{"formula": "bare ruthenium(0001)", "case": "inhibitor layer of C6H6 (bound by C6H6 → C6H6*), supercell area of 1.57 nm²", "xc": "rev-vdW-DF2//r2SCAN+rVV10", "remark": "r2SCAN+rVV10 missed its lab check on layers' densities and losses", "saturation coverage, until sites run out or further molecules gain over 1.2 eV less than the first [molecules per nm²]": 2.5}
{"formula": "clean TiN(100)", "case": "inhibitor layer of (dimethylamino)trimethylsilane (bound by SiMe3(NMe2) → SiC5H14N* + ½ H2), supercell area of 1.78 nm²", "xc": "optB88-vdW//r2SCAN+rVV10", "remark": "r2SCAN+rVV10 missed its lab check on layers' densities and losses; its electronic state is in doubt; this layer may not form", "saturation coverage, until sites run out or further molecules gain over 0.5 eV less than the first [molecules per nm²]": 2.2}
{"formula": "a-SiO2 (4.1 OH/nm²)", "case": "inhibitor layer of 1-hexyne (bound by BuCCH + H* → C6H11*), supercell area of 1.45 nm²", "xc": "rev-vdW-DF2//r2SCAN+rVV10", "remark": "r2SCAN+rVV10 missed its lab check on layers' densities and losses; one patch of a glass that a learned potential made; the slab has a lower form; this layer may not form", "saturation coverage, until sites run out or further molecules gain over 0.7 eV less than the first [molecules per nm²]": 3.4}
{"formula": "a-Si3N4 slab terminated by NH2 (4.3 nm⁻²) and NH (4.3 nm⁻²)", "case": "inhibitor layer of ethanethiol (bound by EtSH + NH2* → C2H5S* + NH3), supercell area of 1.16 nm²", "xc": "HSE06-D3(BJ)//r2SCAN+rVV10", "remark": "r2SCAN+rVV10 missed its lab check on layers' densities and losses; one patch of a glass that a learned potential made; the slab has a lower form; this layer may not form", "saturation coverage, until sites run out or further molecules gain over 0.6 eV less than the first [molecules per nm²]": 3.4}
{"formula": "a-Al2O3 (7.2 OH/nm²)", "case": "inhibitor layer of (dimethylamino)dimethyl(octyl)silane (bound by SiMe2(nOct)(NMe2) + H* → SiC10H23* + C2H7N), supercell area of 1.11 nm²", "xc": "optB88-vdW//r2SCAN+rVV10", "remark": "r2SCAN+rVV10 missed its lab check on layers' densities and losses; one patch of a glass that a learned potential made; the slab has a lower form", "saturation coverage, until sites run out or further molecules gain over 0.8 eV less than the first [molecules per nm²]": 2.7}
{"formula": "a-HfO2 (6.7 OH/nm²)", "case": "inhibitor layer of pyridine (bound by pyridine → pyridine*), supercell area of 1.19 nm²", "xc": "r2SCAN+rVV10", "remark": "this method missed its lab check on layers' densities and losses; one more molecule would fit; one patch of a glass that a learned potential made; this layer may not form", "saturation coverage, until sites run out or further molecules gain over 0.5 eV less than the first [molecules per nm²]": 1.7}
{"formula": "bare copper(111)", "case": "inhibitor layer of hexamethyldisilazane (bound by SiMe3(NHSiMe3) → Si2C6H18N* + ½ H2), supercell area of 1.48 nm²", "xc": "rev-vdW-DF2//r2SCAN+rVV10", "remark": "r2SCAN+rVV10 missed its lab check on layers' densities and losses; the full layer is unfavourable at 200 °C and 100 Pa; this layer may not form", "saturation coverage, until sites run out or further molecules gain over 0.5 eV less than the first [molecules per nm²]": 2.7}
{"formula": "bare molybdenum(110)", "case": "inhibitor layer of p-toluidine (bound by toluidine → C7H8N* + ½ H2), supercell area of 1.54 nm²", "xc": "rev-vdW-DF2//r2SCAN+rVV10", "remark": "r2SCAN+rVV10 missed its lab check on layers' densities and losses", "saturation coverage, until sites run out or further molecules gain over 2.0 eV less than the first [molecules per nm²]": 2.0}